Computed values

Within RPBE ΔSCF on r2SCAN+rVV10 geometries, a surface W atom (bonded to H and 10 W, and to C and Al of the adsorbate; 0.1 Å above the adsorbate-free surface's top heavy atom) beside intact adsorbed AlEt3 on bare W(110) (coverage 0.88 per nm²) (remark: its lab check passed, but had no case like this; at best metastable, as a reacted form is lower) is found to have a W 4f7/2 binding energy (referenced to the Fermi level, calibrated to one measured line) of 31.25 eV and a tungsten 4f7/2 core-electron binding energy shift (ΔCEBE) from the same level in the substrate of -0.14 eV.